Si, Sn_{Si}–C_{i} complex, charge -1, spin 1/2, about Cs symmetry, nucleus: Si with 1 C at 1.79 Å, 2 Si at 2.31 Å and 1 Sn at 2.62 Å, 2.67 Å from the atom with the most spin by r2SCAN on HSE06 geometries (remark: probably depends on the cell's size; the isotropic part lacks core polarization) → Si-29 contact hyperfine constant -47.0 MHz, ²⁹Si anisotropic hyperfine parameter b (with A∥ = a + 2b) -1.57 MHz
4H-SiC in P6_3mc, no. 186, N_{i}–O_{i} complex, 4H polytype, charge +2, spin 1/2, about Cs symmetry, nucleus: Si with 4 C at 1.85 to 1.90 Å, 2.77 Å from the atom with the most spin, mean of 2 alike by r2SCAN on HSE06 geometries (remark: the isotropic part lacks core polarization) → Si-29 contact hyperfine constant -57.3 MHz, ²⁹Si anisotropic hyperfine parameter b (with A∥ = a + 2b) -7.78 MHz
sinoite (Si2N2O), O_{N}, charge 0, spin 1/2, about C1 symmetry, nucleus: Si with 1 O at 1.62 Å and 2 N at 1.75 Å, with the most spin by DD-PBE0 on HSE06 geometries (remark: this charge is never the stable one; the isotropic part lacks core polarization) → Si-29 contact hyperfine constant -992 MHz, ²⁹Si anisotropic hyperfine parameter b (with A∥ = a + 2b) -60.9 MHz
beta-Si3N4, O_{i}–O_{i} complex, charge -1, spin 1/2, about C1 symmetry, nucleus: Si with 4 N at 1.72 to 1.74 Å, 2.61 Å from the atom with the most spin by hybrid DFT (HSE06) (remark: the isotropic part lacks core polarization) → Si-29 contact hyperfine constant -54.6 MHz, ²⁹Si anisotropic hyperfine parameter b (with A∥ = a + 2b) -5.02 MHz